DFT results

SrAu₂Ga₂ (P4/nmm, tetragonal), at 1 GPa by MS-PBEl -> calculated energy gap 0.00 eV
SnGe₄S₅ (Immm, orthorhombic) by SOGGA -> heat of formation -0.30 eV atom⁻¹
PdPtNi₂Ge₂ (P4mm, tetragonal) by SCAN+rVV10 -> density of states within about 0.2 eV of the Fermi energy 0.192 states/eV per atom
VRe2 (Fd-3m), on the lattice of VMn2 by MACE-MPA-0 (machine-learned potential) -> compression modulus 932 GPa
TiCoIrAg (P4₂22, tetragonal) by r2SCAN+rVV10 (remark: doubtful) -> magnetic moment per atom 0.25 μ_B/atom
PtTa2S4Se2 (C2/m) by r2SCAN+D3(BJ) -> a 12.20 Å, unit cell dimension b 3.306 Å, c 9.964 Å, theoretical density 7.685 g cm⁻³, ⟨dNN⟩ 2.423 Å, lattice parameter β (conventional cell) 115.0 deg
MnFeGe (P6₃/mmc, hexagonal), at 9 GPa by MACE-MPA-0 (machine-learned potential) -> volume per atom 11.6 Å^3/atom
RePtSe₂Te₂ (P3̄m1, trigonal) by r2SCAN+rVV10 -> density of states within about 0.2 eV of the Fermi energy 0.388 states/eV per atom, spin polarisation of the electronic states near the Fermi level 18.53 %, maximum site-projected spin moment 1.463 Bohr magnetons
Fe3N2 (I4/mmm) by PBEsol+SOC -> density of states within about 0.2 eV of the Fermi energy 0.835 states/eV per atom, maximum site-projected spin moment 2.126 Bohr magnetons, magnitude of the largest atomic orbital magnetic moment 0.071 Bohr magnetons
Cd₂Mg₅S₇ (R3m, rhombohedral) by DFT (r2SCAN) -> direction-averaged hole mass mh (harmonic mean) 0.682 m_e
TaNb2WC4 (R3m), on the lattice of ZrNb2WC4 by hybrid DFT (HSE06) -> calculated energy gap 0.00 eV
Fe9Co2Ni (P4/mmm) by DFT (r2SCAN) -> transverse elastic wave velocity in the polycrystal 3.503 km/s, Debye temperature from elastic constants 514.1 K
LaAgZn₂ (Fm3̄m, cubic) by hybrid DFT (HSE06) -> elastic stiffness c44 15.82 GPa, Voigt-Reuss-Hill Poisson ratio ν_VRH 0.375, vL (polycrystal) 3.386 km/s, transverse elastic wave velocity in the polycrystal 1.516 km/s, Debye temperature from elastic constants 184.1 K
NiAg₇ (Fm3̄m, cubic) by DFT (PBEsol) -> density of states within about 0.4 eV of the Fermi energy 0.385 states/eV per atom, shear modulus (VRH average) 40.17 GPa, isotropic Young's modulus in the Voigt–Reuss–Hill (VRH) scheme 109.1 GPa, max. Γ phonon freq. (computed cell) 203.5 cm^-1, Voigt-Reuss-Hill Poisson ratio ν_VRH 0.358, vL (polycrystal) 4.131 km/s
Mn₂Fe₂Ni₃ (R3m, rhombohedral), at 10 GPa by BEEF-vdW -> density of states within about 0.2 eV of the Fermi energy 1.376 states/eV per atom, spin polarisation of the electronic states near the Fermi level -3.68 %, maximum site-projected spin moment 1.919 Bohr magnetons
Sr₆IrO (P3̄1m, trigonal), ε_[0001] = -0.8%, uniaxial by r2SCAN+SOC -> calculated energy gap 0.00 eV